{"compound": "ferroelectric orthorhombic hafnia", "system": "oxygen self-interstitial adjacent to a titanium-for-hafnium substitution, charge +1, spin 1/2, about C1 symmetry, nucleus: O with 3 Hf at 2.06 to 2.14 Å, 2.59 Å from the atom with the most spin", "method": "PBEsol on HSE06 geometries", "remark": "this charge is never the stable one; the electron may be partly the host's own", "¹⁷O A_iso [MHz]": -4.87, "uniaxial hyperfine constant b of the oxygen-17 nucleus (A∥ = a + 2b) [MHz]": -5.19, "quadrupolar coupling constant χ of oxygen-17 [MHz]": 2.03, "site spin magnetisation (Voronoi-cell integration) [electrons]": 0.032}
{"compound": "theta-aluminum oxide", "system": "interstitial hydrogen atom adjacent to a fluorine-for-oxygen substitution, charge +1, spin 1/2, on the O site with 3 Al at a mean 1.83 Å, about C1 symmetry, nucleus: O with 4 Al at 1.82 to 2.02 Å, 2.3 Å from the atom with the most spin", "method": "PBEsol on HSE06 geometries", "remark": "this charge is never the stable one", "¹⁷O A_iso [MHz]": -16.5, "uniaxial hyperfine constant b of the oxygen-17 nucleus (A∥ = a + 2b) [MHz]": -3.97, "quadrupolar coupling constant χ of oxygen-17 [MHz]": -0.99, "site spin magnetisation (Voronoi-cell integration) [electrons]": 0.024}